Relaxed structures from a DFT study of Mg on Al's site next to S on N's site in AlN (P63mc)

They can include metastable forms and reference structures, such as a clean host or a free molecule. Learned potentials proposed many of the starting structures, and made any amorphous part.

A periodic cell (Al149MgN149S), relaxed in DD-r2SCAN (23.6% exact exchange):
300
Lattice="15.468 0 0 -7.734 13.3956 0 0 0 14.8518" pbc="T T T"
Al 3.092 1.79 -0.001
Al 1.549 4.464 -0.001
Al 4.636 4.464 -0.001
S 3.092 12.503 1.84
N 0.002 1.788 1.893
N 3.092 1.791 1.891
N 6.182 1.788 1.893
N 9.251 1.842 1.894
N 12.402 1.842 1.894
N -1.531 4.48 1.89
N 1.549 4.463 1.891
N 4.635 4.463 1.891
N 7.716 4.48 1.89
N 10.826 4.473 1.894
N -3.094 7.144 1.891
N -0.006 7.123 1.89
N 3.092 7.14 1.893
N 6.19 7.123 1.89
N 9.279 7.144 1.891
N -4.642 9.825 1.891
N -1.555 9.82 1.894
N 1.511 9.771 1.894
N 4.673 9.771 1.894
N 7.74 9.82 1.893
N -6.167 12.51 1.89
N -3.116 12.51 1.89
N -0.064 12.5 1.894
N 6.248 12.5 1.894
Al 1.55 0.897 2.474
Al 4.634 0.897 2.474
Al 7.726 0.897 2.477
Al 13.926 0.897 2.477
Al 0.005 3.574 2.474
Al 3.092 3.572 2.475
Al 6.18 3.574 2.474
Al 9.255 3.618 2.475
Al 12.397 3.618 2.475
Al 1.547 6.245 2.474
Al 4.638 6.245 2.474
Al -1.549 6.252 2.478
Al 7.734 6.252 2.478
Al 10.826 6.259 2.474
Al -3.101 8.927 2.474
Al -0.029 8.887 2.475
Al 3.092 8.923 2.477
Al 6.214 8.887 2.475
Al 9.286 8.927 2.474
Al -4.642 11.609 2.478
Al -1.6 11.608 2.475
Al 7.785 11.608 2.475
Al 10.826 1.164 2.564
Al 1.311 11.474 2.563
Al 4.873 11.475 2.563
N 1.547 0.893 4.366
N 4.637 0.893 4.366
N 7.734 0.893 4.373
N 10.826 0.932 4.408
N 13.919 0.893 4.373
N -0.001 3.574 4.366
N 3.092 3.572 4.367
N 6.185 3.574 4.366
N 9.276 3.581 4.37
N 12.376 3.581 4.369
N -1.55 6.253 4.368
N 1.544 6.25 4.366
N 4.64 6.25 4.366
N 7.735 6.253 4.368
N 10.826 6.255 4.365
N -3.098 8.929 4.365
N -0.007 8.923 4.369
N 3.092 8.932 4.374
N 6.192 8.924 4.369
N 9.282 8.929 4.365
N -4.642 11.607 4.368
N -1.557 11.608 4.369
N 1.512 11.591 4.408
N 4.672 11.591 4.408
N 7.742 11.608 4.369
Al 0.004 1.789 4.949
Al 6.18 1.789 4.949
Al 3.092 7.138 4.949
Al 3.092 12.503 4.932
Al 3.092 1.788 4.951
Al 9.262 1.803 4.98
Al 12.39 1.803 4.98
Al -1.543 4.47 4.955
Al 1.547 4.465 4.951
Al 4.638 4.465 4.951
Al 7.728 4.47 4.955
Al 10.826 4.472 4.953
Al -3.096 7.145 4.953
Al -0.003 7.138 4.955
Al 6.187 7.138 4.955
Al 9.281 7.145 4.952
Al -4.642 9.822 4.953
Al -1.554 9.82 4.953
Al 1.54 9.8 4.98
Al 4.645 9.8 4.98
Al 7.739 9.82 4.953
Al -6.182 12.505 4.955
Al -3.102 12.505 4.955
Al -0.024 12.509 4.98
Al 6.209 12.51 4.98
N 0.003 1.789 6.838
N 3.092 1.787 6.841
N 6.182 1.788 6.838
N -1.546 4.467 6.842
N 1.546 4.465 6.841
N 4.638 4.465 6.841
N 7.73 4.467 6.842
N 10.826 4.468 6.84
N -3.095 7.145 6.842
N -0.001 7.142 6.842
N 3.092 7.14 6.838
N 6.186 7.142 6.842
N 9.28 7.145 6.842
N -4.642 9.823 6.842
N -1.551 9.822 6.84
N 7.735 9.822 6.84
N -6.186 12.504 6.842
N -3.097 12.504 6.842
N 3.092 12.503 6.828
N 9.275 1.79 6.859
N 12.377 1.79 6.859
N 1.544 9.818 6.859
N 4.64 9.818 6.859
N -0.007 12.504 6.859
N 6.192 12.505 6.859
Al 1.547 0.895 7.427
Al 4.637 0.895 7.427
Al 7.724 0.898 7.432
Al 10.826 0.89 7.432
Al 13.929 0.898 7.432
Al 0.001 3.573 7.428
Al 3.092 3.572 7.427
Al 6.184 3.573 7.427
Al 9.279 3.581 7.43
Al 12.374 3.581 7.43
Al 1.546 6.249 7.428
Al 4.639 6.249 7.428
Al -1.549 6.252 7.428
Al 7.733 6.252 7.428
Al 10.826 6.253 7.429
Al -3.097 8.93 7.429
Al -0.009 8.926 7.43
Al 3.092 8.92 7.432
Al 6.193 8.926 7.43
Al 9.281 8.93 7.429
Al -4.642 11.609 7.428
Al -1.556 11.606 7.43
Al 1.548 11.611 7.432
Al 4.636 11.611 7.432
Al 7.741 11.606 7.43
N 1.547 0.894 9.316
N 4.638 0.894 9.316
N 7.724 0.898 9.309
N 10.826 0.889 9.327
N 13.928 0.898 9.31
N 0 3.573 9.316
N 3.092 3.572 9.316
N 6.185 3.573 9.316
N 9.279 3.581 9.312
N 12.373 3.581 9.312
N 4.639 6.25 9.316
N -1.549 6.252 9.315
N 1.545 6.25 9.316
N 7.734 6.252 9.315
N 10.826 6.253 9.317
N -3.096 8.93 9.317
N -0.009 8.926 9.312
N 3.092 8.921 9.31
N 6.193 8.926 9.312
N 9.281 8.93 9.317
N -4.642 11.609 9.316
N -1.556 11.605 9.312
N 1.549 11.612 9.327
N 4.635 11.612 9.327
N 7.74 11.606 9.313
Al 0.002 1.789 9.905
Al 3.092 1.787 9.903
Al 6.182 1.788 9.905
Al 9.27 1.794 9.887
Al 12.383 1.794 9.887
Al -1.546 4.467 9.902
Al 1.546 4.465 9.903
Al 4.639 4.465 9.903
Al 7.731 4.467 9.902
Al 10.826 4.468 9.904
Al -3.095 7.145 9.903
Al -0.002 7.142 9.902
Al 3.092 7.14 9.905
Al 6.186 7.142 9.902
Al 9.28 7.145 9.903
Al -4.642 9.823 9.903
Al -1.55 9.822 9.904
Al 1.544 9.811 9.887
Al 4.64 9.812 9.887
Al 7.735 9.822 9.904
Al -6.186 12.504 9.902
Al -3.097 12.503 9.902
Al -0.013 12.508 9.887
Al 3.092 12.503 9.937
Al 6.197 12.508 9.887
N 0.004 1.789 11.794
N 3.092 1.788 11.792
N 6.181 1.789 11.794
N 9.256 1.805 11.762
N 12.396 1.805 11.762
N -1.542 4.47 11.789
N 1.547 4.465 11.792
N 4.638 4.465 11.792
N 7.727 4.47 11.788
N 10.826 4.467 11.793
N -3.095 7.145 11.792
N -0.002 7.137 11.789
N 3.092 7.139 11.794
N 6.187 7.137 11.788
N 9.28 7.145 11.792
N -4.642 9.823 11.792
N -1.549 9.823 11.793
N 1.541 9.794 11.762
N 4.644 9.794 11.762
N 7.734 9.823 11.793
N -6.182 12.506 11.789
N -3.101 12.506 11.789
N -0.029 12.513 11.762
N 6.214 12.514 11.762
N 3.092 12.503 11.858
Al 10.826 0.966 12.339
Al 1.482 11.573 12.339
Al 4.702 11.573 12.339
Al 1.547 0.894 12.377
Al 4.637 0.894 12.377
Al 7.731 0.894 12.372
Al 13.921 0.894 12.372
Al 0 3.574 12.377
Al 3.092 3.572 12.376
Al 6.184 3.574 12.377
Al 9.273 3.581 12.377
Al 12.38 3.581 12.377
Al 1.545 6.249 12.377
Al 4.639 6.249 12.377
Al -1.548 6.251 12.375
Al 7.733 6.251 12.375
Al 10.826 6.253 12.378
Al -3.096 8.93 12.378
Al -0.005 8.921 12.377
Al 3.092 8.929 12.371
Al 6.19 8.921 12.377
Al 9.28 8.93 12.378
Al -4.642 11.61 12.376
Al -1.559 11.611 12.377
Al 7.743 11.611 12.377
N 10.826 1.079 14.179
N 1.384 11.517 14.179
N 4.8 11.517 14.179
N 1.548 0.897 14.269
N 4.636 0.896 14.269
N 7.733 0.893 14.27
N 13.919 0.893 14.27
N 0.003 3.573 14.269
N 3.092 3.572 14.266
N 6.181 3.573 14.269
N 9.262 3.606 14.266
N 12.391 3.606 14.266
N 1.547 6.247 14.269
N 4.637 6.247 14.269
N -1.549 6.252 14.264
N 7.734 6.252 14.264
N 10.826 6.257 14.268
N -3.1 8.928 14.268
N -0.022 8.898 14.266
N 3.092 8.931 14.27
N 6.206 8.899 14.266
N 9.284 8.928 14.268
N -4.642 11.608 14.264
N -1.586 11.608 14.266
N 7.771 11.608 14.266
Mg 3.092 12.503 14.362
Al -0.002 1.786 14.85
Al 6.187 1.786 14.85
Al 9.284 1.813 14.833
Al 12.368 1.813 14.833
Al -1.538 4.475 14.849
Al 7.723 4.475 14.849
Al 10.826 4.47 14.843
Al -3.094 7.144 14.848
Al -0.005 7.131 14.849
Al 3.092 7.146 14.85
Al 6.19 7.131 14.848
Al 9.279 7.144 14.848
Al -4.642 9.825 14.848
Al -1.552 9.821 14.843
Al 1.52 9.814 14.833
Al 4.665 9.814 14.833
Al 7.736 9.822 14.843
Al -6.175 12.506 14.849
Al -3.108 12.506 14.849
Al -0.022 12.485 14.833
Al 6.207 12.485 14.833

A periodic cell (Al149MgN149S, charge +1, net moment 1 μB), relaxed in r2SCAN:
300
Lattice="15.5355 0 0 -7.7677 13.4541 0 0 0 14.9367" pbc="T T T"
Al 0.004 1.804 0.002
Al 3.108 1.799 0
Al 1.556 4.483 0
Al 4.656 4.481 0
Al 3.1 7.166 0.002
Al 6.214 7.154 0.002
Al 9.321 7.175 -0.001
Al 4.671 9.803 0.016
Al -4.661 9.866 -0.001
Al 7.776 9.861 0.002
Al -6.196 12.567 0.002
Al 6.274 12.579 0.016
S 3.137 12.539 1.799
N 0.004 1.796 1.904
N 3.107 1.797 1.9
N 6.213 1.794 1.9
N 9.298 1.841 1.898
N 12.461 1.848 1.902
N -1.537 4.499 1.9
N 1.557 4.482 1.9
N 4.657 4.482 1.9
N 7.753 4.497 1.898
N 10.875 4.492 1.901
N -3.107 7.175 1.9
N -0.005 7.154 1.9
N 3.107 7.17 1.904
N 6.218 7.154 1.9
N 9.319 7.175 1.901
N 1.522 9.811 1.902
N 4.695 9.81 1.913
N -4.662 9.867 1.901
N -1.56 9.862 1.901
N 7.773 9.863 1.907
N -6.194 12.563 1.9
N -3.126 12.563 1.898
N -0.053 12.553 1.898
N 6.28 12.555 1.913
Al 1.56 0.903 2.492
Al 4.657 0.901 2.489
Al 7.761 0.9 2.491
Al 13.992 0.909 2.503
Al 0.006 3.592 2.491
Al 3.107 3.587 2.491
Al 6.208 3.588 2.489
Al 9.3 3.631 2.49
Al 12.452 3.636 2.492
Al -1.556 6.279 2.494
Al 1.552 6.27 2.491
Al 4.658 6.269 2.492
Al 7.771 6.276 2.495
Al 10.875 6.286 2.489
Al -0.03 8.924 2.492
Al 6.248 8.919 2.504
Al -3.114 8.965 2.489
Al 3.101 8.954 2.503
Al 9.33 8.964 2.493
Al -4.658 11.658 2.495
Al -1.602 11.656 2.49
Al 7.828 11.655 2.504
Al 10.881 1.159 2.568
Al 1.329 11.523 2.568
Al 4.905 11.518 2.598
N 1.555 0.896 4.392
N 4.659 0.896 4.388
N 7.77 0.895 4.394
N 10.877 0.923 4.42
N 13.982 0.894 4.403
N 0 3.588 4.391
N 3.107 3.587 4.391
N 6.213 3.588 4.388
N 9.319 3.593 4.391
N 12.431 3.594 4.393
N -1.556 6.28 4.392
N 1.553 6.277 4.391
N 4.661 6.277 4.392
N 7.769 6.279 4.393
N 10.874 6.281 4.389
N -3.11 8.968 4.389
N -0.005 8.964 4.393
N 3.109 8.97 4.403
N 6.22 8.962 4.401
N 9.323 8.968 4.392
N 1.531 11.645 4.42
N 4.694 11.64 4.44
N -4.661 11.658 4.393
N -1.56 11.659 4.391
N 7.776 11.658 4.401
Al 0.007 1.798 4.983
Al 3.108 1.796 4.981
Al 6.209 1.797 4.978
Al 9.304 1.808 5.004
Al 12.445 1.81 5.009
Al -1.549 4.49 4.984
Al 1.555 4.483 4.982
Al 4.659 4.482 4.981
Al 7.762 4.487 4.983
Al 10.874 4.491 4.982
Al -3.109 7.176 4.982
Al -0.003 7.168 4.984
Al 3.106 7.166 4.983
Al 6.216 7.165 4.989
Al 9.322 7.175 4.983
Al 1.547 9.844 5.008
Al 4.666 9.84 5.02
Al -4.66 9.865 4.983
Al -1.56 9.863 4.982
Al 7.775 9.861 4.99
Al -6.205 12.56 4.989
Al -3.112 12.56 4.983
Al -0.021 12.564 5.004
Al 3.109 12.556 4.972
Al 6.239 12.565 5.02
N 0.002 1.796 6.88
N 3.106 1.795 6.879
N 6.21 1.796 6.875
N 9.318 1.797 6.893
N 12.43 1.796 6.898
N -1.552 4.486 6.88
N 1.553 4.484 6.879
N 4.659 4.484 6.879
N 7.764 4.486 6.879
N 10.873 4.488 6.877
N -3.109 7.176 6.879
N -0.001 7.173 6.88
N 3.106 7.172 6.88
N 6.213 7.174 6.884
N 9.32 7.176 6.881
N -4.662 9.867 6.881
N -1.557 9.865 6.877
N 1.551 9.863 6.898
N 4.661 9.863 6.907
N 7.768 9.866 6.886
N -6.214 12.559 6.884
N -3.11 12.559 6.879
N -0.004 12.558 6.893
N 3.106 12.557 6.875
N 6.217 12.558 6.907
Al 1.556 0.9 7.472
Al 4.658 0.899 7.469
Al 7.757 0.902 7.471
Al 10.872 0.896 7.478
Al 13.99 0.905 7.476
Al 0.001 3.59 7.471
Al 3.106 3.588 7.47
Al 6.211 3.588 7.469
Al 9.319 3.597 7.47
Al 12.427 3.599 7.471
Al -1.556 6.279 7.47
Al 1.551 6.276 7.471
Al 4.659 6.274 7.472
Al 7.768 6.278 7.472
Al 10.874 6.281 7.471
Al -3.11 8.968 7.471
Al -0.011 8.964 7.471
Al 3.104 8.958 7.476
Al 6.221 8.963 7.478
Al 9.324 8.967 7.473
Al -4.66 11.659 7.472
Al -1.563 11.656 7.47
Al 1.552 11.662 7.478
Al 4.655 11.663 7.483
Al 7.776 11.657 7.478
N 1.553 0.898 9.37
N 4.657 0.898 9.367
N 7.757 0.903 9.359
N 10.871 0.896 9.384
N 13.988 0.903 9.367
N -0.001 3.589 9.368
N 3.105 3.588 9.369
N 6.211 3.589 9.367
N 9.319 3.598 9.362
N 12.426 3.598 9.363
N -1.557 6.28 9.366
N 1.551 6.278 9.368
N 4.658 6.278 9.37
N 7.766 6.281 9.369
N 10.873 6.281 9.368
N -3.111 8.969 9.368
N -0.01 8.965 9.363
N 3.105 8.961 9.367
N 6.218 8.967 9.373
N 9.32 8.969 9.371
N -4.664 11.66 9.369
N -1.564 11.656 9.362
N 1.553 11.663 9.384
N 4.65 11.666 9.397
N 7.771 11.658 9.373
Al 9.304 1.807 9.939
Al 12.437 1.808 9.941
Al 1.545 9.851 9.941
Al 4.658 9.851 9.938
Al -0.02 12.565 9.939
Al 6.225 12.566 9.938
Al 0.005 1.8 9.962
Al 3.106 1.796 9.959
Al 6.207 1.797 9.959
Al -1.553 4.489 9.956
Al 1.553 4.485 9.959
Al 4.658 4.483 9.959
Al 7.763 4.488 9.956
Al 10.873 4.49 9.958
Al -3.109 7.176 9.958
Al -0.004 7.172 9.956
Al 3.104 7.167 9.961
Al 6.213 7.17 9.958
Al 9.32 7.176 9.959
Al -4.662 9.866 9.959
Al -1.56 9.865 9.958
Al 7.771 9.864 9.96
Al -6.211 12.561 9.958
Al -3.113 12.559 9.956
Al 3.093 12.565 9.988
N 9.292 1.818 11.825
N 12.452 1.818 11.826
N 1.544 9.833 11.826
N 4.659 9.842 11.841
N -0.036 12.57 11.825
N 6.234 12.569 11.841
N 0.003 1.798 11.861
N 3.105 1.796 11.858
N 6.206 1.798 11.858
N -1.549 4.491 11.853
N 1.554 4.484 11.857
N 4.657 4.485 11.858
N 7.758 4.492 11.854
N 10.872 4.488 11.857
N -3.11 7.176 11.857
N -0.003 7.168 11.853
N 3.105 7.17 11.861
N 6.211 7.172 11.857
N 9.318 7.177 11.858
N -4.664 9.867 11.858
N -1.558 9.866 11.857
N 7.765 9.867 11.861
N -6.213 12.561 11.857
N -3.119 12.561 11.854
N 3.093 12.565 11.941
Al 4.7 11.637 12.343
Al 1.555 0.901 12.448
Al 4.656 0.899 12.446
Al 7.76 0.901 12.439
Al 13.984 0.911 12.442
Al 10.871 0.996 12.398
Al 0.001 3.593 12.446
Al 3.105 3.588 12.446
Al 6.21 3.59 12.446
Al 9.311 3.603 12.444
Al 12.434 3.605 12.446
Al -1.556 6.28 12.445
Al 1.549 6.275 12.446
Al 4.658 6.274 12.448
Al 7.766 6.28 12.444
Al 10.873 6.282 12.447
Al -3.111 8.968 12.447
Al -0.013 8.954 12.445
Al 3.095 8.96 12.442
Al 6.221 8.958 12.441
Al 9.323 8.968 12.447
Al 1.466 11.613 12.398
Al -4.663 11.66 12.444
Al -1.573 11.66 12.444
Al 7.781 11.659 12.441
N 1.553 0.9 14.35
N 4.657 0.9 14.348
N 7.77 0.895 14.346
N 10.881 1.091 14.25
N 0.002 3.591 14.348
N 3.105 3.588 14.346
N 6.209 3.589 14.348
N 9.304 3.623 14.343
N 12.445 3.625 14.344
N -1.558 6.28 14.343
N 1.551 6.274 14.348
N 4.657 6.276 14.35
N 7.766 6.284 14.343
N 10.872 6.286 14.346
N -0.025 8.935 14.344
N 6.23 8.948 14.344
N -3.115 8.967 14.346
N 9.322 8.969 14.348
N 4.861 11.544 14.259
N 1.388 11.557 14.25
N -4.667 11.658 14.343
N -1.593 11.657 14.343
N 7.794 11.656 14.344
N 13.98 0.901 14.352
N 3.102 8.969 14.352
Mg 3.071 12.577 14.388
Al 6.214 1.794 14.934
Al 9.321 1.824 14.917
Al 12.425 1.835 14.921
Al -1.545 4.499 14.935
Al 7.755 4.494 14.935
Al 10.874 4.494 14.929
Al -3.108 7.176 14.933
Al -0.008 7.16 14.935
Al 1.516 9.848 14.921
Al -1.562 9.861 14.929
Al -0.027 12.541 14.917
Al -3.122 12.563 14.935

A periodic cell (Al149MgN149S), relaxed in r2SCAN:
300
Lattice="15.5355 0 0 -7.7677 13.4541 0 0 0 14.9367" pbc="T T T"
Al -0.003 1.793 -0.001
Al 3.106 1.798 0
Al 6.214 1.793 -0.001
Al 1.555 4.483 0
Al 4.656 4.483 0
Al 3.106 7.177 -0.001
N 0.002 1.796 1.903
N 3.106 1.799 1.901
N 6.209 1.796 1.903
N 9.291 1.849 1.904
N 12.456 1.849 1.904
N -1.538 4.5 1.9
N 1.556 4.483 1.901
N 4.655 4.483 1.901
N 7.75 4.5 1.9
N 10.873 4.493 1.903
N -3.108 7.175 1.901
N -0.006 7.154 1.9
N 3.106 7.172 1.903
N 6.217 7.154 1.9
N 9.319 7.175 1.901
N 1.519 9.814 1.904
N 4.693 9.814 1.904
N -4.662 9.868 1.901
N -1.562 9.863 1.903
N 7.773 9.862 1.903
N -6.194 12.564 1.9
N -3.13 12.564 1.9
N -0.063 12.555 1.904
S 3.106 12.557 1.853
N 6.275 12.555 1.904
Al 1.557 0.901 2.489
Al 4.655 0.901 2.489
Al 7.76 0.901 2.492
Al 13.987 0.901 2.492
Al 0.004 3.59 2.489
Al 3.106 3.588 2.49
Al 6.207 3.59 2.489
Al 9.296 3.634 2.49
Al 12.451 3.634 2.49
Al -1.556 6.279 2.493
Al 1.554 6.273 2.489
Al 4.658 6.273 2.489
Al 7.767 6.279 2.493
Al 10.873 6.286 2.489
Al -0.029 8.926 2.49
Al 6.241 8.926 2.49
Al -3.115 8.966 2.489
Al 3.106 8.962 2.492
Al 9.326 8.966 2.489
Al -4.662 11.659 2.493
Al -1.606 11.658 2.49
Al 7.818 11.658 2.49
Al 10.873 1.168 2.579
Al 1.318 11.525 2.579
Al 4.894 11.525 2.579
N 1.554 0.897 4.39
N 4.658 0.897 4.39
N 7.767 0.897 4.398
N 10.873 0.935 4.432
N 13.98 0.897 4.398
N -0.001 3.589 4.39
N 3.106 3.588 4.391
N 6.212 3.589 4.39
N 9.317 3.597 4.394
N 12.43 3.597 4.394
N -1.557 6.28 4.392
N 1.551 6.277 4.39
N 4.66 6.277 4.39
N 7.768 6.28 4.392
N 10.873 6.282 4.389
N -3.111 8.968 4.389
N -0.007 8.962 4.394
N 3.106 8.971 4.398
N 6.219 8.962 4.394
N 9.323 8.968 4.389
N 1.519 11.641 4.432
N 4.692 11.641 4.432
N -4.662 11.658 4.392
N -1.564 11.659 4.394
N 7.776 11.659 4.394
Al 0.004 1.797 4.979
Al 3.106 1.796 4.98
Al 6.208 1.797 4.979
Al 9.303 1.811 5.009
Al 12.444 1.811 5.009
Al -1.55 4.49 4.984
Al 1.553 4.484 4.98
Al 4.658 4.484 4.98
Al 7.761 4.49 4.984
Al 10.873 4.492 4.982
Al -3.11 7.176 4.982
Al -0.003 7.169 4.984
Al 3.106 7.17 4.979
Al 6.214 7.169 4.984
Al 9.321 7.176 4.982
Al 1.546 9.843 5.009
Al 4.665 9.843 5.009
Al -4.662 9.865 4.982
Al -1.561 9.863 4.982
Al 7.772 9.863 4.982
Al -6.209 12.559 4.984
Al -3.115 12.559 4.984
Al -0.024 12.564 5.009
Al 3.106 12.557 4.961
Al 6.236 12.564 5.009
N 0.003 1.796 6.876
N 3.106 1.795 6.879
N 6.209 1.796 6.876
N 9.316 1.798 6.897
N 12.431 1.798 6.897
N -1.553 4.486 6.88
N 1.553 4.484 6.879
N 4.659 4.484 6.879
N 7.764 4.486 6.88
N 10.873 4.488 6.879
N -3.109 7.176 6.88
N -0.001 7.173 6.88
N 3.106 7.171 6.876
N 6.213 7.173 6.88
N 9.32 7.176 6.88
N -4.662 9.866 6.88
N -1.557 9.865 6.879
N 1.551 9.861 6.897
N 4.661 9.861 6.897
N 7.769 9.865 6.879
N -6.213 12.559 6.88
N -3.111 12.559 6.88
N -0.007 12.559 6.897
N 3.106 12.557 6.866
N 6.218 12.559 6.897
Al 1.554 0.899 7.471
Al 4.658 0.899 7.471
Al 7.758 0.902 7.475
Al 10.873 0.894 7.475
Al 13.989 0.902 7.475
Al 0.001 3.589 7.471
Al 3.106 3.588 7.47
Al 6.211 3.589 7.471
Al 9.319 3.596 7.473
Al 12.428 3.596 7.473
Al -1.555 6.279 7.471
Al 1.553 6.277 7.471
Al 4.659 6.277 7.471
Al 7.767 6.279 7.471
Al 10.873 6.281 7.472
Al -3.11 8.969 7.472
Al -0.008 8.965 7.473
Al 3.106 8.959 7.475
Al 6.22 8.965 7.473
Al 9.322 8.969 7.472
Al -4.662 11.66 7.471
Al -1.563 11.657 7.473
Al 1.555 11.662 7.475
Al 4.656 11.662 7.475
Al 7.774 11.657 7.473
N 1.553 0.898 9.368
N 4.658 0.898 9.368
N 7.758 0.902 9.362
N 10.873 0.893 9.379
N 13.989 0.902 9.362
N 0 3.589 9.368
N 3.106 3.588 9.369
N 6.212 3.589 9.368
N 9.32 3.596 9.365
N 12.427 3.596 9.365
N -1.556 6.279 9.368
N 1.552 6.277 9.368
N 4.659 6.277 9.368
N 7.767 6.279 9.368
N 10.873 6.28 9.369
N -3.11 8.969 9.369
N -0.009 8.965 9.365
N 3.106 8.96 9.362
N 6.22 8.965 9.365
N 9.321 8.969 9.369
N -4.662 11.659 9.368
N -1.562 11.656 9.365
N 1.556 11.663 9.379
N 4.655 11.663 9.379
N 7.774 11.656 9.365
Al 9.31 1.801 9.944
Al 12.437 1.801 9.944
Al 1.551 9.855 9.944
Al 4.661 9.855 9.944
Al -0.012 12.562 9.944
Al 6.224 12.562 9.944
Al 0.002 1.796 9.962
Al 3.106 1.794 9.96
Al 6.209 1.796 9.962
Al -1.553 4.487 9.959
Al 1.553 4.485 9.96
Al 4.659 4.485 9.96
Al 7.765 4.487 9.959
Al 10.873 4.487 9.961
Al -3.109 7.176 9.96
Al -0.002 7.173 9.959
Al 3.106 7.172 9.962
Al 6.214 7.173 9.959
Al 9.32 7.176 9.96
Al -4.662 9.866 9.96
Al -1.557 9.865 9.961
Al 7.769 9.865 9.961
Al -6.213 12.558 9.959
Al -3.111 12.558 9.959
Al 3.106 12.557 9.994
N 9.297 1.813 11.828
N 12.45 1.813 11.828
N 1.548 9.837 11.828
N 4.664 9.837 11.828
N -0.029 12.568 11.828
N 6.24 12.568 11.828
N 0.004 1.797 11.86
N 3.106 1.796 11.858
N 6.208 1.797 11.86
N -1.549 4.489 11.855
N 1.553 4.484 11.858
N 4.658 4.484 11.858
N 7.761 4.489 11.855
N 10.873 4.486 11.859
N -3.109 7.176 11.858
N -0.002 7.169 11.855
N 3.106 7.17 11.86
N 6.214 7.169 11.855
N 9.32 7.176 11.858
N -4.662 9.866 11.858
N -1.556 9.866 11.859
N 7.768 9.866 11.859
N -6.209 12.56 11.855
N -3.115 12.56 11.855
N 3.106 12.557 11.923
Al 1.554 0.898 12.448
Al 4.658 0.898 12.448
Al 7.765 0.898 12.443
Al 13.982 0.898 12.443
Al 10.873 0.969 12.411
Al 0 3.589 12.448
Al 3.106 3.588 12.447
Al 6.211 3.589 12.448
Al 9.313 3.596 12.448
Al 12.434 3.596 12.448
Al -1.555 6.279 12.447
Al 1.552 6.277 12.448
Al 4.66 6.277 12.448
Al 7.766 6.279 12.447
Al 10.873 6.28 12.449
Al -3.109 8.969 12.449
Al -0.005 8.96 12.448
Al 3.106 8.968 12.443
Al 6.217 8.96 12.448
Al 9.321 8.969 12.449
Al 1.49 11.624 12.411
Al 4.722 11.624 12.411
Al -4.662 11.661 12.447
Al -1.565 11.662 12.448
Al 7.777 11.662 12.448
N 1.555 0.9 14.349
N 4.657 0.9 14.349
N 10.873 1.083 14.26
N 0.003 3.589 14.349
N 3.106 3.588 14.347
N 6.209 3.589 14.349
N 9.302 3.622 14.346
N 12.445 3.622 14.346
N -1.556 6.28 14.345
N 1.554 6.275 14.349
N 4.658 6.275 14.349
N 7.768 6.28 14.345
N 10.873 6.284 14.348
N -0.022 8.938 14.346
N 6.233 8.938 14.346
N -3.113 8.967 14.348
N 9.325 8.967 14.348
N 1.391 11.567 14.26
N 4.82 11.567 14.26
N -4.662 11.659 14.345
N -1.593 11.659 14.346
N 7.804 11.659 14.346
N 7.767 0.897 14.35
N 13.98 0.897 14.35
N 3.106 8.97 14.35
Mg 3.106 12.557 14.453
Al 9.325 1.821 14.918
Al 12.422 1.821 14.918
Al -1.546 4.495 14.934
Al 7.757 4.495 14.934
Al 10.873 4.49 14.929
Al -3.108 7.175 14.934
Al -0.005 7.163 14.934
Al 6.217 7.163 14.934
Al 9.319 7.175 14.934
Al -4.662 9.867 14.934
Al -1.559 9.864 14.929
Al 1.526 9.857 14.918
Al 4.685 9.857 14.918
Al 7.77 9.864 14.929
Al -0.022 12.539 14.918
Al 6.234 12.539 14.918
Al -6.202 12.561 14.934
Al -3.122 12.561 14.934
